We ran HSE06 hybrid DFT on tetragonal YCo$_{2}$Ge$_{2}$ (space group I4/mmm, no. 139) (+1.5% biaxial strain in the (001) plane) (remark: without LO-TO splitting) and found that its highest-frequency Γ mode without LO–TO splitting is 303 cm⁻¹.

We ran HSE06 hybrid DFT on monoclinic Ru$_{4}$As$_{6}$BiP (space group Cm, no. 8) (remark: doubtful) and found that its m$_{h}$* (harmonic average over directions) is 0.260 mₑ.

We ran r2SCAN meta-GGA on Ba2La2NaAgS6 (space group Amm2) and found that its m$_{h}$* (harmonic average over directions) is 2.512 mₑ and its max. Γ phonon freq. (computed cell) is 309.8 cm⁻¹.

When tetragonal ordered Cs$_{0.5}$Rb$_{0.5}$CaAs (space group P4mm, no. 99) is calculated with RS-DDH, the theoretical E$_{g}$^dir is 2.457 eV.